According to rev-vdW-DF2, the reaction Al(CH3)2Cl* → Al(CH3)2* + Cl* on Mo(111) has an aluminum-chlorine distance in the activated complex (bond being broken) of 2.68 Å, a transition-state imaginary-mode wavenumber with immobile slab atoms, sign dropped of 50 cm-1, a net QTAIM charge on the adsorbate in the transition state of -0.38 e and a ZPE difference between transition state and initial state of 0.00 eV.